fluorinated wurtzite ZnO(10-10), with 11.9 F per nm², surface Zn atom (bonded to 3 O, and to Cl of the adsorbate; 2.6 Å below the adsorbate-free surface's top heavy atom) beside reacted TiCl4 (split into Cl3Ti (on F, O and Zn) and Cl (on Zn)), coverage 0.75 per nm² | r²SCAN ΔSCF on r²SCAN+rVV10 geometries (remark: its lab check passed, but had no case like this; the surface is metastable, as it has a lower form; other products may be lower) | core-level Zn 2p3/2 binding-energy shift (relative to the substrate's own line) 0.25 eV | initial-state part of the Zn 2p3/2 shift (relative to the substrate's own line) 0.15 eV | final-state (screening) part of the Zn 2p3/2 shift (relative to the substrate's own line) 0.10 eV